First-principles data

PBEsol run on hafnium zirconium titanium oxide (HfZrTi₂O₈) (Pmm2), +3.6% uniaxial strain along [001], other dimensions held finished: lowest Γ-point phonon frequency excluding acoustic modes (imaginary reported as negative) = -168.5 cm^-1
rigid-ion Morse (force field) run on GeSiO₄ (P2₁), -1.5% biaxial strain in the (001) plane finished: lowest Γ-point phonon frequency excluding acoustic modes (imaginary reported as negative) = 54.28 cm^-1
MACE-MPA-0 (machine-learned potential) run on Ir2CoNiSi4 (Pm) finished: lowest Γ-point phonon frequency excluding acoustic modes (imaginary reported as negative) = 90.94 cm^-1
PBEsol run on sodium bismuth selenide (NaBiSe₂) (R-3m), on the lattice of AgBiSe2 finished: lowest Γ-point phonon frequency excluding acoustic modes (imaginary reported as negative) = 88.76 cm^-1
PBEsol run on Ta3NbS8, sheet, +1% biaxial strain in its plane finished: lowest Γ-point phonon frequency excluding acoustic modes (imaginary reported as negative) = 89.22 cm^-1
AM05 run on Sc₂O₂Se (I4/mmm) finished: lowest Γ-point phonon frequency excluding acoustic modes (imaginary reported as negative) = 28.80 cm^-1
MACE-MPA-0 (machine-learned potential) run on lithium gallium sulfide (LiGaS₂) (P3m1) finished: lowest Γ-point phonon frequency excluding acoustic modes (imaginary reported as negative) = 82.17 cm^-1
PET-OMat-S (machine-learned potential) run on intermetallic Ti₂Ag (I4/mmm), +3% uniaxial strain along [110] finished: lowest Γ-point phonon frequency excluding acoustic modes (imaginary reported as negative) = 117.2 cm^-1
PBEsol run on intermetallic PdFe₂ (P-3m1) finished: lowest Γ-point phonon frequency excluding acoustic modes (imaginary reported as negative) = -82.26 cm^-1
PET-OMAD-S (machine-learned potential) run on hafnium tin selenide (HfSnSe₄) (Imma) finished: lowest Γ-point phonon frequency excluding acoustic modes (imaginary reported as negative) = 30.85 cm^-1
PBE run on niobium phosphide (NbP) (P-6m2) finished: lowest Γ-point phonon frequency excluding acoustic modes (imaginary reported as negative) = 324.6 cm^-1
PBEsol run on TaNbC2 (R-3m) finished: lowest Γ-point phonon frequency excluding acoustic modes (imaginary reported as negative) = 106.7 cm^-1
SevenNet-l3i5 (machine-learned potential) run on intermetallic IrPd₃ (P-6m2) finished: lowest Γ-point phonon frequency excluding acoustic modes (imaginary reported as negative) = 33.07 cm^-1
PET-OMat-S (machine-learned potential) run on galena (PbS), +0.5% biaxial strain in the (001) plane finished: lowest Γ-point phonon frequency excluding acoustic modes (imaginary reported as negative) = 23.39 cm^-1
Stillinger-Weber (force field) run on Cd₃Zn₃SSe₅ (P3m1) finished: lowest Γ-point phonon frequency excluding acoustic modes (imaginary reported as negative) = 34.75 cm^-1
PET-MAD-S 1.6 (machine-learned potential) run on Cs₂ZrF₄I₂ (P4/mmm) finished: lowest Γ-point phonon frequency excluding acoustic modes (imaginary reported as negative) = 38.45 cm^-1
PBEsol run on vanadium niobium carbide (VNbC₂) (P-6m2) finished: lowest Γ-point phonon frequency excluding acoustic modes (imaginary reported as negative) = 280.3 cm^-1
PBEsol run on thorium manganese silicide (ThMn₂Si₂) (I4/mmm) (remark: not the ground state) finished: lowest Γ-point phonon frequency excluding acoustic modes (imaginary reported as negative) = 141.3 cm^-1
PBE+D3(BJ) run on tungsten molybdenum oxide (WMoO₄) (P-3m1) finished: lowest Γ-point phonon frequency excluding acoustic modes (imaginary reported as negative) = 16.08 cm^-1
PBEsol run on intermetallic Pt₂CuAl (I-4m2) finished: lowest Γ-point phonon frequency excluding acoustic modes (imaginary reported as negative) = 115.5 cm^-1
PET-MAD-S 1.6+D3(BJ) (machine-learned potential) run on hafnium zirconium titanium oxide (Hf₂ZrTiO₈) (C222), +0.5% biaxial strain in the (001) plane finished: lowest Γ-point phonon frequency excluding acoustic modes (imaginary reported as negative) = 91.25 cm^-1
PET-MAD-S 1.6 (machine-learned potential) run on B11 TiAg (P4/nmm), -0.75% uniaxial strain along [100] finished: lowest Γ-point phonon frequency excluding acoustic modes (imaginary reported as negative) = 95.73 cm^-1
PBEsol run on WSiO₄ (I-4m2) finished: lowest Γ-point phonon frequency excluding acoustic modes (imaginary reported as negative) = 209.7 cm^-1
MACE-MPA-0 (machine-learned potential) run on intermetallic Ru₂CoPtAl₄ (Cmmm) finished: lowest Γ-point phonon frequency excluding acoustic modes (imaginary reported as negative) = 100.2 cm^-1
PBEsol run on orthorhombic BaTiO₃ finished: lowest Γ-point phonon frequency excluding acoustic modes (imaginary reported as negative) = -75.51 cm^-1, average high-frequency dielectric constant = 6.028, direction-averaged n(0) = 2.455; vs experimental value: refractive index 2.395 (orthorhombic, at 589 nm, least principal value); BaTiO3 (P4mm): electronic permittivity 5.76 (approximate, square of visible refractive index 2.4)
MACE-MPA-0 (machine-learned potential) run on intermetallic PtAl₄ (Ccce) finished: lowest Γ-point phonon frequency excluding acoustic modes (imaginary reported as negative) = -60.32 cm^-1
LDA run on antiperovskite Ca₃SnO (Pm-3m), +1.5% uniaxial strain along [001] finished: lowest Γ-point phonon frequency excluding acoustic modes (imaginary reported as negative) = 115.7 cm^-1
PET-MAD-S 1.6 (machine-learned potential) run on tantalum sulfide (TaS₂), 2D sheet finished: lowest Γ-point phonon frequency excluding acoustic modes (imaginary reported as negative) = 196.8 cm^-1
SevenNet-l3i5+D3(BJ) (machine-learned potential) run on PbIn2ZrO6 (R32) finished: lowest Γ-point phonon frequency excluding acoustic modes (imaginary reported as negative) = -248.7 cm^-1
PET-MAD-S 1.6 (machine-learned potential) run on intermetallic Nb₂W₃ (I4/mmm) finished: lowest Γ-point phonon frequency excluding acoustic modes (imaginary reported as negative) = 93.72 cm^-1
PET-OMat-S (machine-learned potential) run on lithium zinc manganese oxide (Li₂ZnMnO₄) (P-6m2) finished: lowest Γ-point phonon frequency excluding acoustic modes (imaginary reported as negative) = 105.2 cm^-1
SevenNet-l3i5 (machine-learned potential) run on AlTaN2O (C2/m) finished: lowest Γ-point phonon frequency excluding acoustic modes (imaginary reported as negative) = -66.85 cm^-1